First-principles data

Task: estimate the PET-OMat-S (machine-learned potential) result for neutral Ni_{Zn} in cubic intermetallic MgNi4Zn [F-43m] (24 atoms per supercell, pure elements as reference).
Answer: formation energy E_f 0.7 eV

Q: What does optB86b-vdW give for Ta_{Zr} in tetragonal zirconium silver sulfide (Zr2AgS4) [I4_1/amd] (1 out of 8) (remark: doubtful: it includes the strain energy of another functional's geometry)?
A: The substitution energy is 2.0 eV.

Q: What does DFT-r2SCAN give for the (101) surface of VMo4GeSi2 [I4/mcm] (4.3 Å film)?
A: The mean NN distance is 2.485 Å, the slab thickness d between the centres of the outermost atoms is 3.103 Å and the smallest interatomic separation is 2.357 Å.

Task: estimate the HSEsol result for the (100) surface of Cu2SiS3 [Cmc21] (10.8 Å film).
Answer: electron affinity 3.2 eV